{"compound": "Ru(0001) with an adatom", "system": "added Ru atom (originally bonded to 3 Ru) carrying 4 CO, 1.57 nm² cell", "method": "r²SCAN+rVV10", "remark": "a state may be metastable; its electronic state is in doubt", "QTAIM charge of the Ru atom [e]": 0.67, "total Bader charge of the ligands [e]": -1.59, "outward atomic displacement of Ru [Å]": 0.50, "shortest bond length between the Ru atom and the surface [Å]": 2.61, "number of surface atoms still bonded to the Ru atom": 3}
{"compound": "YAl3N4", "space_group": "#8", "system": "point defect Ru_Y, ordered phase of the alloy", "method": "r2SCAN", "remark": "this charge state isn't settled", "Q_Bader(Ru), q = +3 [e]": 1.53, "Q_Bader(Ru), q = -1 [e]": 0.66, "Q_Bader(Ru), q = -2 [e]": 0.33}
{"compound": "InAl7N8", "space_group": "Cm", "system": "Ru on In's site, an ordered alloy", "method": "r2SCAN", "remark": "this charge state isn't settled", "Q_Bader(Ru), q = -1 [e]": 0.76}
{"compound": "alpha-As2Te3", "space_group": "C2/m", "system": "interstitial Ru", "method": "r²SCAN+rVV10", "Q_Bader(Ru), q = +2 [e]": 0.02, "Q_Bader(Ru), q = 0 [e]": -0.03}
{"compound": "ferroelectric LiNbO3", "space_group": "#161", "system": "point defect Ru_Nb", "method": "r2SCAN", "Q_Bader(Ru), q = +3 [e]": 2.53, "Q_Bader(Ru), q = +2 [e]": 2.42, "Q_Bader(Ru), q = +1 [e]": 2.30, "Q_Bader(Ru), q = 0 [e]": 2.18, "Q_Bader(Ru), q = -1 [e]": 1.95, "Q_Bader(Ru), q = -2 [e]": 1.71}